The (0 1 0) surface plane of monoclinic HgZn2SSe2 (Cm) (6.0 Å slab) was studied in r²SCAN, where its computed band gap equals 1.88 eV.

The (1 0 0) surface plane of tetragonal BeAg2SnTe4 (beryllium silver tin telluride) (I-42m) (6.1 Å slab) was studied in GGA-PBEsol, where its computed band gap equals 0.22 eV.

A slab cut parallel to the (11-20) plane of NaTiS2 (sodium titanium sulfide) (~10 Å thick, outermost Na replaced by Ag) was studied in HSE, where its computed band gap equals 0.00 eV.

Within optB88-vdW, cubic BaSiF6 (Fm-3m) is found to have a computed band gap of 6.68 eV.

Within HSE, La3NiSn (P63/mmc) is found to have a computed band gap of 0.00 eV.

Within WC, a slab cut parallel to the (11-20) plane of CaPtAl2 intermetallic (film thickness ~9 Å, plane indexed on the ordered lattice) is found to have a computed band gap of 0.00 eV.

trigonal InSiTe3 (P-31m) was studied in evGW0@r²SCAN, where its computed band gap equals 1.12 eV.

Within HSE03, trigonal Mg2Pd3Sn intermetallic (P-3m1) is found to have a computed band gap of 0.00 eV.